Calculated properties

polar Pca2₁ phase of HfO₂ with 6.25 cat.% Si, clamped to the polar phase's (001) plane at +2% biaxial strain, in its own lowest orientation, one quasi-random Hf30Si2O64 cell by r2SCAN+rVV10 (remark: not checked against measurements) -> calculated band gap (counting any defect levels) 4.97 eV
polar orthorhombic (Pca21) Hf₀.₅Zr₀.₅O₂ with Mg on 3.12% of the cation sites and compensating vacancies on 1.56% of the O sites, (001) film at -1% biaxial strain, one quasi-random Zr16Hf15MgO63 cell, uniform polarization reversal through the tetragonal structure by HSE06 on r2SCAN+rVV10 geometries -> calculated band gap (at the transition state) 5.62 eV
polar orthorhombic (Pca21) ZrO₂ with Y on 6.25% of the cation sites and Nb on 6.25% of the cation sites, (001) film at +2% biaxial strain, one quasi-random Zr28Y2Nb2O64 cell by DFT (r2SCAN) (remark: not checked against measurements) -> calculated band gap (counting any defect levels) 3.66 eV
Ruddlesden-Popper Ca2ZrO4, (001) film at 0% biaxial strain, space group Pbca by DFT-PBEsol (remark: not checked against measurements) -> calculated band gap 3.93 eV
Ce-doped m-HfO₂ (P21/c), 3.12 cat% Ce, stress-free, one quasi-random Hf31CeO64 cell by hybrid DFT (HSE06) (remark: not checked against measurements) -> calculated band gap (counting any defect levels) 4.20 eV
HfO₂ with the monoclinic P21/c structure, Y acceptors on 6.25% of the cation sublattice, O-site vacancies (1.56%) providing charge compensation, clamped to the polar phase's (001) plane at +1% biaxial strain, in its own lowest orientation, one quasi-random Hf30Y2O63 cell by r2SCAN+rVV10 (remark: not checked against measurements) -> calculated band gap (counting any defect levels) 4.04 eV
zinc- and hafnium-codoped wurtzite AlN, with 16.7% and 16.7% of cation sites occupied, respectively, (0001) film at 0% biaxial strain, one quasi-random Al32Zn8Hf8N48 cell by DFT (LDA) (remark: the same calculation in HSE06 missed its lab check) -> calculated band gap (counting any defect levels) 1.98 eV
antipolar Pbca phase of ZrO₂ with Sr substituted on 3.12% of the cation sites and 1.56% of the O sites vacant for charge compensation, clamped to the polar phase's (111) plane at -1% biaxial strain, in its own lowest orientation, one quasi-random Zr31SrO63 cell by DFT-PBEsol (remark: not checked against measurements) -> calculated band gap (counting any defect levels) 3.76 eV